{"formula": "La3CoGa3Ge2", "sg": "P-62m", "xc": "DFT-r2SCAN", "gallium 4s occupation number per atom": 1.1, "centroid of the occupied Ga 4s PDOS (E_F = 0) [eV]": -6.22, "gallium 4p occupation number per atom": 2.0, "centroid of the occupied Ga 4p PDOS (E_F = 0) [eV]": -2.88, "germanium 4s occupation number per atom": 1.3, "centroid of the occupied Ge 4s PDOS (E_F = 0) [eV]": -8.16}
{"formula": "Sc5Ir6Al", "sg": "Immm, no. 71", "xc": "DFT-r2SCAN", "V/N [Å³ per atom]": 16.0}
{"formula": "CsAgScTe3", "sg": "P21/m, no. 11", "xc": "r2SCAN+rVV10", "computed band gap E_g [eV]": 0.00}
{"formula": "Zr2NbIr9", "sg": "P4/mmm, no. 123", "xc": "DFT-r2SCAN", "R(450 nm) [%]": 60, "R(550 nm) [%]": 54, "R(633 nm) [%]": 50, "R(650 nm) [%]": 50}
{"formula": "KPbRhBr6", "sg": "P-31c", "xc": "r2SCAN+rVV10", "formation energy [eV/atom]": -0.97}
{"formula": "Rh4Ge3As", "sg": "Pm", "xc": "DFT-r2SCAN", "rigidity modulus [GPa]": 80.1, "Young's modulus of elasticity [GPa]": 209, "Poisson's coefficient ν": 0.30, "theoretical density [g cm⁻³]": 9.61, "B [GPa]": 175, "universal elastic anisotropy index": 0.40}
{"formula": "Hf4CoRu3", "sg": "Pmmm, no. 47", "xc": "DFT-r2SCAN", "d ln μ/d ln V of the magnetic moment μ": 1.85, "B [GPa]": 193}
{"formula": "C20H28CuN10O8", "sg": "P-1, no. 2", "xc": "r2SCAN+rVV10", "magnetization [T]": 0.019}
{"formula": "AuPSe4", "sg": "P-1, no. 2", "xc": "r2SCAN+rVV10", "ΔE_hull [meV/atom]": 0.0, "cohesion energy [eV/atom]": 3.10, "theoretical density [g cm⁻³]": 5.27, "formation enthalpy with spin-orbit coupling [eV/atom]": -0.073}
{"formula": "Ag2BeSnSe4", "sg": "I-4, no. 82", "xc": "r2SCAN+rVV10", "incompressibility [GPa]": 59}
{"formula": "K2Y2NpS6", "sg": "C2/m, no. 12", "xc": "r2SCAN+rVV10 shifted to the HSE06 gap", "static index of refraction (electronic only)": 2.09, "electronic contribution to the dielectric constant": 4.36, "index of refraction at 589 nm": 2.17, "birefringence in the long-wavelength limit": 0.153, "birefringence at a wavelength of 589 nm": 0.185, "V_d": 18}
{"formula": "C22H12S4", "sg": "C2/c", "xc": "r2SCAN+rVV10", "electron band mass [mₑ]": 2.80}
{"formula": "Cu2GeSe4", "sg": "I-42m", "xc": "DFT-r2SCAN", "ε_2 at 3 eV excluding the intraband (Drude) term": 2.7, "ε_2 at 5 eV excluding the intraband (Drude) term": 8.9}
{"formula": "SrTiPt", "sg": "P4/nmm, no. 129", "xc": "DFT-r2SCAN", "maximum ρλ over the transport axes [×10⁻¹⁶ Ω m²]": 96.1}
{"formula": "Sr5PdAg2", "sg": "Pbam, no. 55", "xc": "DFT-r2SCAN", "intraband plasma frequency [eV]": 2.58, "root-mean-square Fermi velocity [×10⁵ m/s]": 3.76, "ρλ [×10⁻¹⁶ Ω m²]": 29.2, "lowest free-carrier plasma energy [eV]": 2.32, "ħω_p (max) [eV]": 2.79, "figure of merit ρλ along the optimal transport axis [×10⁻¹⁶ Ω m²]": 25.6}
{"formula": "ZrAt2Br", "sg": "Cmcm", "xc": "r2SCAN+rVV10", "D(E_F) with spin-orbit interaction [per eV per atom]": 0.30}
{"formula": "Cu5AgAu6", "sg": "Immm, no. 71", "xc": "DFT-r2SCAN", "unscreened Drude plasma energy [eV]": 8.32, "minimum Drude plasma frequency over polarization directions [eV]": 7.99, "plasmonic figure of merit −ε′/ε″ at 633 nm": 1.4, "solar absorptance α_s (opaque) [%]": 21, "luminous transmittance of a 10 nm thick film [%]": 44, "spectral extent of optical hyperbolicity [eV]": 0.00}
{"formula": "CaLaPd4Sn2", "sg": "P-6m2, no. 187", "xc": "DFT-r2SCAN", "lanthanum 5d occupation number per atom": 2.0, "centroid of the occupied La 5d PDOS (E_F = 0) [eV]": -2.54, "lanthanum 4f occupation number per atom": 0.2, "centroid of the occupied La 4f PDOS (E_F = 0) [eV]": -2.25, "palladium 4d occupation number per atom": 9.4, "centroid of the occupied Pd 4d PDOS (E_F = 0) [eV]": -3.13}
{"formula": "Ba4SbTe2I", "sg": "P2/m, no. 10", "xc": "r2SCAN+rVV10", "energy spacing of the two uppermost valence bands [eV]": 0.13}
{"formula": "LaIrAl4Si2", "sg": "P4/mmm, no. 123", "xc": "DFT-r2SCAN", "La 5d PDOS at E_F (states/eV/La atom)": 0.32, "La 4f PDOS at E_F (states/eV/La atom)": 0.18, "Ir 5d PDOS at E_F (states/eV/Ir atom)": 0.070, "Al 3p PDOS at E_F (states/eV/Al atom)": 0.21, "Si 3p PDOS at E_F (states/eV/Si atom)": 0.20}
{"formula": "Sr5Cr3F19", "sg": "P1, no. 1", "xc": "r2SCAN+U", "incompressibility [GPa]": 54}
{"formula": "Ni4ZnGa", "sg": "C2/m, no. 12", "xc": "DFT-r2SCAN", "ε_2 at 3 eV excluding the intraband (Drude) term": 8.8, "ε_2 at 5 eV excluding the intraband (Drude) term": 9.3}
{"formula": "Ti2MoIn", "sg": "P4/mmm", "xc": "DFT-r2SCAN", "remark": "metallic, and in good metals electrons carry most of the heat", "electronic contribution to the thermal conductivity at 300 K (Wiedemann–Franz law) [W m-1 K-1]": 20, "B/G": 2.20, "longitudinal acoustic velocity [km/s]": 5.47, "transverse sound velocity [km/s]": 2.91, "Debye sound velocity v_D [km/s]": 3.25, "Debye temperature [K]": 374, "minimum lattice contribution to the thermal conductivity [W m-1 K-1]": 0.94}
{"formula": "KTlCaCl4", "sg": "I4mm, no. 107", "xc": "r2SCAN+rVV10", "m_e* (DOS) [mₑ]": 3.7, "conduction band effective density of states N_c at 300 K [per cm³]": 1.8e+20, "E_CB2 − E_CB1 [eV]": 0.79, "effective mass of a hole (m*_h) [mₑ]": 3.6, "hole density-of-states effective mass [mₑ]": 7.8, "effective DOS N_v (T = 300 K) [per cm³]": 5.4e+20}